Sc2AlN3 [P-3m1] (+0.8% (0001) biaxial strain) was studied in PET-OMat-S (machine-learned potential), where its atomic volume equals 10.6 Å3/atom.
Within HSE, Lu3AgO6 [P-1] is found to have a formation energy per atom of -2.73 eV per atom.
NaAg2TlCl6 [R3] was studied in GGA-PBEsol, where its bulk modulus equals 34 GPa.
Within GGA-PBEsol, Mg3HgO4 [Imm2] is found to have a bulk modulus of 122 GPa.
BaRhPO6 [P312] was studied in HISS, where its average electron effective mass equals 2.49 m0.
wolframite-type GaTaO4 (uniaxial strain ε = +0.5% along [100]) was studied in GGA-PBEsol, where its atomic volume equals 10.6 Å3/atom.
Cs3LaY2S6 [Cm] was studied in r²SCAN, where its static ε_r equals 11.8.
Within HSE, CuPt-ordered InGaP2 [R3m] (+3% biaxial strain in the (10-10) plane, other dimensions held) is found to have a calculated minimum direct band gap of 1.073 eV. As measured, unstrained Ga0.5In0.5P (CuPt-ordered, R3m) has a band gap of 1.85 eV (298 K, ordered alloy, smallest gap observed).
Na2LiI3Br6 [C2/m] was studied in PET-OMat-S (machine-learned potential), where its bulk modulus equals 12 GPa.
Within HSE, Ag2CdGeS2TeSe [P1] is found to have a ρ of 5.341 g/cm^3, an avg. NN distance r_NN of 2.422 Å, a unit cell dimension a of 5.857 Å, a lattice constant b of 5.869 Å, a length of lattice vector c of 7.304 Å and a mean bond length at the Te site for 4-fold coordination of 2.751 Å.
Si2N2O [Cmc21] was studied in r²SCAN, where its calculated minimum direct band gap equals 5.631 eV.
Within r²SCAN, Cs3Li3As2 [R-3m] is found to have an atomic volume of 34.2 Å3/atom.